First-principles data

1. BaHfGe2Cl [Cc], -2.4% uniaxial strain along [100]: PBEsol cell volume per atom 25.4 Å³/atom
2. W<sub>4</sub>S<sub>3</sub>Se<sub>5</sub> [P3m1], -1% biaxial strain in the (0001) plane: PBE+D3(BJ) cell volume per atom 18.6 Å³/atom
3. CoNiSi<sub>2</sub>As<sub>2</sub> [R3m]: PBE cell volume per atom 14.9 Å³/atom
4. Au<sub>2</sub>Ag<sub>3</sub>In<sub>3</sub> [Pmm2], -3% uniaxial strain along [100]: MACE-MPA-0 (machine-learned potential) cell volume per atom 20.0 Å³/atom